First-principles data

GFN1-xTB (tight binding) run on 3R-WS2, biaxially strained by +1% in the (10-10) plane finished: E_strained − E_unstrained = 1.517 meV/atom, ⟨σ_∥⟩ (tension positive) = 1.391 GPa
PET-MAD-S 1.6 (machine-learned potential) run on WP2 in C2/m, +2.4% uniaxial strain along [001] finished: E_strained − E_unstrained = 6.611 meV/atom, applied uniaxial stress (σ > 0 for tension) = 6.081 GPa
non-SCC DFTB (tight binding) run on SiO2 in Fd-3m, No. 227, biaxially strained by -2% in the (110) plane finished: E_strained − E_unstrained = 10.78 meV/atom, ⟨σ_∥⟩ (tension positive) = -5.333 GPa
MACE-MPA-0 (machine-learned potential) run on In4P3N in P-43m, No. 215, biaxially strained by +1.6% in the (001) plane finished: E_strained − E_unstrained = 3.377 meV/atom, ⟨σ_∥⟩ (tension positive) = 1.420 GPa
PET-OMAD-S (machine-learned potential) run on In4Al2P5Sb in Pm, No. 6, under uniaxial strain of -4.5% in the [001] direction, other dimensions fixed finished: E_strained − E_unstrained = 19.30 meV/atom, applied uniaxial stress (σ > 0 for tension) = -5.596 GPa
GGA-PBE run on ordered Ge0.625Si0.375 in Cm, No. 8, biaxially strained by -4.5% in the (001) plane finished: E_strained − E_unstrained = 48.97 meV/atom, ⟨σ_∥⟩ (tension positive) = -7.874 GPa
GGA-PBEsol run on scandium aluminum nitride Sc2AlN3 in P-3m1, No. 164, -0.8% uniaxial deformation along [0001] finished: E_strained − E_unstrained = 0.974 meV/atom, applied uniaxial stress (σ > 0 for tension) = -3.592 GPa
PET-OMat-S (machine-learned potential) run on alpha-Cr2O3, biaxially strained by -0.5% in the (11-20) plane finished: E_strained − E_unstrained = 0.578 meV/atom, ⟨σ_∥⟩ (tension positive) = -1.787 GPa
PBE+D4 run on gray selenium (Se), -1.6% uniaxial deformation along [11-20] finished: E_strained − E_unstrained = 0.539 meV/atom, applied uniaxial stress (σ > 0 for tension) = -0.418 GPa
Tersoff (force field) run on 3C-SiC in F-43m, No. 216, +1.2% uniaxial deformation along [001] finished: E_strained − E_unstrained = 1.672 meV/atom, applied uniaxial stress (σ > 0 for tension) = 4.557 GPa
DFT-LDA run on ordered Na2S0.5Se0.5 in P4/mmm, No. 123, biaxially strained by +1% in the (001) plane finished: E_strained − E_unstrained = 0.900 meV/atom, ⟨σ_∥⟩ (tension positive) = 0.601 GPa
GGA-PBE run on lithium silver niobium oxide LiAgNb2O6 in R3, No. 146, biaxially strained by +3.6% in the (0001) plane finished: E_strained − E_unstrained = 25.75 meV/atom, ⟨σ_∥⟩ (tension positive) = 8.939 GPa
GGA-PBEsol run on gallium telluride Ga7Te10 in R32, No. 155, -2.4% uniaxial deformation along [1-100] finished: E_strained − E_unstrained = 2.181 meV/atom, applied uniaxial stress (σ > 0 for tension) = -0.885 GPa
MACE-MPA-0 (machine-learned potential) run on intermetallic Fe9Co7 in Pm-3m, No. 221, -2.4% uniaxial deformation along [110] finished: E_strained − E_unstrained = 6.170 meV/atom, applied uniaxial stress (σ > 0 for tension) = -6.884 GPa
DFT-LDA run on BiSbS3, sheet, +0.75% uniaxial strain in its plane, at right angles to a shortest lattice vector finished: E_strained − E_unstrained = 0.353 meV/atom, uniaxial stress (tension positive) = 0.572 N/m
GGA-PBE run on strontium hafnium oxide SrHfO3 in P4/mbm, No. 127, -4.5% biaxial (110) strain at constant perpendicular cell length finished: E_strained − E_unstrained = 81.55 meV/atom, ⟨σ_∥⟩ (tension positive) = -23.45 GPa
GGA-PBE run on GeBiSbTe4 in C2/m, -2% biaxial strain in the (001) plane finished: E_strained − E_unstrained = 5.770 meV/atom, ⟨σ_∥⟩ (tension positive) = -1.221 GPa
GGA-PBE run on AlH3 in R-3c, -2% uniaxial strain along [0001] finished: E_strained − E_unstrained = 1.174 meV/atom, applied uniaxial stress (σ > 0 for tension) = -2.043 GPa
r2SCAN meta-GGA run on SrLuCuS3 in Cmcm, +3% biaxial strain in the (001) plane, other dimensions held finished: E_strained − E_unstrained = 16.56 meV/atom, ⟨σ_∥⟩ (tension positive) = 4.171 GPa
r2SCAN+rVV10 run on anatase TiO2 in I41/amd, No. 141, biaxially strained by -1% in the (110) plane finished: E_strained − E_unstrained = 2.056 meV/atom, ⟨σ_∥⟩ (tension positive) = -2.292 GPa
Tersoff (force field) run on wurtzite Si0.5Ge0.5 in P63mc, No. 186, -3% uniaxial deformation along [11-20] finished: E_strained − E_unstrained = 8.668 meV/atom, applied uniaxial stress (σ > 0 for tension) = -4.256 GPa
SevenNet-l3i5 (machine-learned potential) run on Si5C7 in Cm, No. 8, biaxially strained by -0.5% in the (010) plane finished: E_strained − E_unstrained = 0.378 meV/atom, ⟨σ_∥⟩ (tension positive) = -1.138 GPa
MACE-MPA-0 (machine-learned potential) run on SrRuO3 in I4/mcm, -3% biaxial strain in the (001) plane finished: E_strained − E_unstrained = 13.18 meV/atom, ⟨σ_∥⟩ (tension positive) = -5.911 GPa
MACE-MPA-0+D3(BJ) (machine-learned potential) run on lanthanum lutetium oxide LaLuO3 in P3m1, No. 156, biaxially strained by +2% in the (0001) plane finished: E_strained − E_unstrained = 8.306 meV/atom, ⟨σ_∥⟩ (tension positive) = 4.512 GPa